When CeSeH [P6_3/mmc, hexagonal] is calculated with MACE-MPA-0 (machine-learned potential), the lowest optical phonon at the zone centre (negative if imaginary) is 93.54 cm⁻¹. We ran PBEsol on Ba2MgS2Br2 [I4/mmm, tetragonal] (remark: without LO-TO splitting) and found that its highest zone-center phonon is 380 cm⁻¹.